Computed values

r²SCAN ΔSCF on r²SCAN+rVV10 geometries run on clean RuAl(110) slab, surface Al atom (bonded to 6 Ru and 3 Al, and to 2 O and Ru of the adsorbate; 0.1 Å below the adsorbate-free surface's top heavy atom; one of 2 alike) beside intact adsorbed RuO4, θ = 1.00 nm⁻² (remark: its lab check passed, but had no case like this; partly dissociated, with a bond stretched by over 18%; at best metastable, as a reacted form is lower) finished: XPS chemical shift of Al 2p3/2 from the substrate component = 1.04 eV, Al 2p3/2 CLS in the initial-state approximation, relative to the substrate peak = 0.95 eV, final-state relaxation term in BE(Al 2p3/2) − BE(substrate Al 2p3/2) = 0.09 eV
scalar-relativistic LDA run on single gas-phase pair of neutral Ge and Pd atoms, lowest potential curve found, separated-atom asymptote set to zero (remark: not checked against measurements) finished: interaction energy at a separation of 0.3 Å = 9133.0 eV, interaction energy at a separation of 0.35 Å = 6093.8 eV, interaction energy at a separation of 0.4 Å = 4250.8 eV, interaction energy at a separation of 0.45 Å = 3069.4 eV, interaction energy at a separation of 0.5 Å = 2189.5 eV, interaction energy at a separation of 0.6 Å = 1159.2 eV
GGA-PBEsol run on Al1 Ni1 (Pm-3m, No. 221), step along [010] on the Al-ended (100) surface, one-layer step without reconstruction, taken from a (501) vicinal with 14.3 Å terraces, most stable PBEsol edge at the centre of the chemical potential window, lowest coordination at Al (CN 8), 0.5 fewer Al per period along the step than bulk and terraces account for, averaged across Al atoms of CN 9, counting neighbours out to 2.98 Å finished: atomic shift from the bulk-truncated position perpendicular to the vicinal plane (positive toward the vacuum) = -0.04 Å, mean bond strain with respect to the bulk crystal = -1.0 %
rev-vdW-DF2 run on substitutional Al at a site 0.3 Å below the Ru(10-11) surface finished: height h of Al above the top atoms of the bare surface = -0.13 Å, Al displacement from the ideal lattice site = 0.17 Å, distance from the aluminum atom to its nearest ruthenium neighbor = 2.64 Å, net charge on aluminum (Bader partitioning) = 1.46 e, largest host-lattice atomic displacement u_max = 0.08 Å